Simulation summary

* Rh-on-Rh(111) thermal ALD (Rh(hfac)(CO)2 → Si2H6), doses: 10 Pa for 2 s then 100 Pa for 10 s, with 5 s purges, hfac: hexafluoroacetylacetonate: a mean-field microkinetic model on optB88-vdW//rev-vdW-DF2 (worse than guessing on published processes) (remark: this model missed its lab check; the model has no sink for the precursor's carbon, so any that stays limits growth; no growth of Rh, with solid Si favoured; that may be false, as this functional puts deposition too far uphill) net areal density of Rh atoms added per cycle at 300 °C 0.00 atoms/nm², net areal density of Rh atoms added per cycle at 400 °C 0.00 atoms/nm²